Calculated properties

formula	system	method	remark	result
short-circuited Cr(110)/ZrO2(001)/Cr(110) capacitor with a polar Pca2_1 film	8 cation planes thick, bcc Cr strained to fit the film, abrupt single-domain model, polarization counted from cubic fluorite	r²SCAN+rVV10	this method missed its lab check; includes any change in the interface's bonding	electron barrier change ΔΦ_n upon polarization switching (away from the electrode minus toward it) 0.19 eV; λ_eff 0.017 angstrom
shorted capacitor of polar (Pca21) Hf0.5Zr0.5O2 (001) on Ti-ended TiN(111) and under Mo(110)	8 cation planes thick, ordered alloy, rock-salt TiN and bcc Mo strained to fit the film, abrupt single-domain model, polarization counted from cubic fluorite, at the bottom electrode	r²SCAN+rVV10	this method missed its lab check; includes any change in the interface's bonding	electron barrier change ΔΦ_n upon polarization switching (away from the electrode minus toward it) 0.64 eV; λ_eff 0.055 angstrom
a shorted capacitor of polar (Pca21) Hf0.5Zr0.5O2 (001) between Ta-ended TaN(111) electrodes	8 cation planes thick, ordered alloy, rock-salt TaN strained to fit the film, abrupt single-domain model, polarization counted from cubic fluorite, with 1/2 F added for each outermost cation at its top interface, at the bottom electrode	TASK on r²SCAN+rVV10 geometries	the same calculation in r2SCAN+rVV10 missed its lab check; an electrode reconstructed; includes any change in the interface's bonding	electron barrier change ΔΦ_n upon polarization switching (away from the electrode minus toward it) -0.86 eV
metal–ferroelectric–metal stack (P4mm PbZr0.5Ti0.5O3 (001) film, TiC (001) electrodes, short-circuited)	16 cation planes thick, ending in (Zr,Ti)O2 below and PbO above, ordered alloy, rock-salt TiC strained to fit the film, abrupt single-domain model, at the bottom electrode	PBEsol on r²SCAN+rVV10 geometries	the same calculation in r2SCAN+rVV10 missed its lab check; the electrode is strained by up to 7.7%; carriers spilled into the film in r2SCAN+rVV10, so barriers and fields reflect a pinned band edge, not the interface; includes any change in the interface's bonding	electron barrier change ΔΦ_n upon polarization switching (away from the electrode minus toward it) 0.91 eV
a shorted capacitor of wurtzite Al0.67Sc0.33N (0001) between Mo(110) electrodes	8 cation planes thick, ordered alloy with zigzag chains of the rarer cation, at -1% biaxial strain, bcc Mo strained to fit the film, abrupt single-domain model	LDA on r²SCAN+rVV10 geometries	the same calculation in r2SCAN+rVV10 missed its lab check; the electrode is strained by up to 5.3%; includes any change in the interface's bonding	electron barrier change ΔΦ_n upon polarization switching (away from the electrode minus toward it) 0.10 eV
short-circuited Pt(111)/wurtzite Al0.67Sc0.33N(0001)/Pt(111) capacitor	8 cation planes thick, ordered alloy with zigzag chains of the rarer cation, fcc Pt strained to fit the film, abrupt single-domain model, with Ta in place of the metal of the electrode's first plane at its top interface, at the bottom electrode	LDA on r²SCAN+rVV10 geometries	the same calculation in r2SCAN+rVV10 missed its lab check; an electrode reconstructed; includes any change in the interface's bonding	electron barrier change ΔΦ_n upon polarization switching (away from the electrode minus toward it) -0.36 eV
zero-bias junction of FE ZrO2(001) (Pca2_1) with Ti-terminated TiN(111) on both sides	8 cation planes thick, rock-salt TiN strained to fit the film, abrupt single-domain model, polarization counted from cubic fluorite, with 1/2 O added and 1/2 H added for each outermost cation at its top interface, at the bottom electrode	r²SCAN+rVV10	this method missed its lab check; a band edge is near the Fermi level in r2SCAN+rVV10, so carriers may spill into the film; electrons in the film probably pin an interface's barrier; includes any change in the interface's bonding	electron barrier change ΔΦ_n upon polarization switching (away from the electrode minus toward it) 0.65 eV
wurtzite-phase Al0.86Sc0.14N (0001) layer between two grounded W-terminated WN (0001) contacts	8 cation planes thick, ordered alloy with zigzag chains of the rarer cation, NiAs-type WN strained to fit the film, abrupt single-domain model	LDA on r²SCAN+rVV10 geometries	the same calculation in r2SCAN+rVV10 missed its lab check; includes any change in the interface's bonding	electron barrier change ΔΦ_n upon polarization switching (away from the electrode minus toward it) -0.69 eV
shorted Pt(111)/w-Al0.67Sc0.33N(0001)/Au(111) stack, listed bottom/film/top	8 cation planes thick, ordered alloy with zigzag chains of the rarer cation, fcc Pt and fcc Au strained to fit the film, abrupt single-domain model, at the bottom electrode	RPBE on r²SCAN+rVV10 geometries	the same calculation in r2SCAN+rVV10 missed its lab check; includes any change in the interface's bonding	electron barrier change ΔΦ_n upon polarization switching (away from the electrode minus toward it) -0.33 eV
short-circuited Mo(110)/HfO2(001)/Mo(110) capacitor with a polar Pca2_1 film	8 cation planes thick, bcc Mo strained to fit the film, abrupt single-domain model, polarization counted from cubic fluorite, with 1/2 H added for each outermost cation at its top interface, at the bottom electrode	r²SCAN+rVV10	this method missed its lab check; includes any change in the interface's bonding	electron barrier change ΔΦ_n upon polarization switching (away from the electrode minus toward it) -0.44 eV; λ_eff -0.033 angstrom
zero-bias junction of FE Hf0.5Zr0.5O2(001) (Pca2_1) with N-terminated TiN(111) on both sides	8 cation planes thick, ordered alloy, rock-salt TiN strained to fit the film, abrupt single-domain model, polarization counted from cubic fluorite, with 1 O added for each outermost cation at its top interface, at the bottom electrode	TASK on r²SCAN+rVV10 geometries	the same calculation in r2SCAN+rVV10 missed its lab check; an electrode reconstructed; sensitive to spin; includes any change in the interface's bonding	electron barrier change ΔΦ_n upon polarization switching (away from the electrode minus toward it) -2.42 eV
zero-bias junction of w-Ga0.67Sc0.33N(0001) with Ta-terminated TaC(111) on both sides	8 cation planes thick, ordered alloy with zigzag chains of the rarer cation, rock-salt TaC strained to fit the film, abrupt single-domain model	RPBE on r²SCAN+rVV10 geometries	the same calculation in r2SCAN+rVV10 missed its lab check; includes any change in the interface's bonding	electron barrier change ΔΦ_n upon polarization switching (away from the electrode minus toward it) 0.77 eV
shorted capacitor of polar (Pca21) Hf0.5Zr0.5O2 (001) on Ti-ended TiN(111) and under Au(111)	8 cation planes thick, ordered alloy, rock-salt TiN and fcc Au strained to fit the film, abrupt single-domain model, polarization counted from cubic fluorite, at the bottom electrode	r²SCAN+rVV10	this method missed its lab check; an electrode reconstructed; includes any change in the interface's bonding	electron barrier change ΔΦ_n upon polarization switching (away from the electrode minus toward it) 0.88 eV; λ_eff 0.071 angstrom
tetragonal PbZr0.5Ti0.5O3(001) thin film (space group P4mm) with iridium (001) top and bottom electrodes shorted together	17 cation planes thick, ending in PbO, ordered alloy, fcc Ir strained to fit the film, abrupt single-domain model	r²SCAN+rVV10	this method missed its lab check; includes any change in the interface's bonding	electron barrier change ΔΦ_n upon polarization switching (away from the electrode minus toward it) -0.11 eV; λ_eff -0.006 angstrom
short-circuited Mo(110)/Hf0.5Zr0.5O2(001)/Mo(110) capacitor with a polar Pca2_1 film	8 cation planes thick, ordered alloy, bcc Mo strained to fit the film, abrupt single-domain model, polarization counted from cubic fluorite, with W in place of the metal of the electrode's first plane at its top interface, at the bottom electrode	PBEsol with a finer k-mesh on r²SCAN+rVV10 geometries	the same calculation in r2SCAN+rVV10 missed its lab check; includes any change in the interface's bonding	electron barrier change ΔΦ_n upon polarization switching (away from the electrode minus toward it) -0.04 eV
short-circuited W(110)/Hf0.5Zr0.5O2(001)/W(110) capacitor with a polar Pca2_1 film	8 cation planes thick, ordered alloy, bcc W strained to fit the film, abrupt single-domain model, polarization counted from cubic fluorite, with Mo in place of all the outermost cations and 1 O added for each outermost cation at its top interface, at the top electrode	LDA on r²SCAN+rVV10 geometries	the same calculation in r2SCAN+rVV10 missed its lab check; sensitive to spin; includes any change in the interface's bonding	electron barrier change ΔΦ_n upon polarization switching (away from the electrode minus toward it) 0.02 eV